Simulation summary

| compound | space group | theory | atomic volume [Å³ per atom] |
|---|---|---|---|
| GaSe₂Y₃ | Immm | r²SCAN | 24.7 |
| CdC₆O₂N₁₀H₈ | P2₁/c | r2SCAN+rVV10 | 11.5 |